Computed values

When the (010) surface of LiFeAl₂O₆ (lithium iron aluminum oxide) (C2/m, No. 12) (12.6 Å thick layer) is calculated with HSE (remark: not the ground state), the largest local magnetic moment (spin contribution) is 2.845 μB.

We ran HSE on PbFe2SnO6 (Pmn21) (remark: not the ground state) and found that its largest local magnetic moment (spin contribution) is 4.101 μB.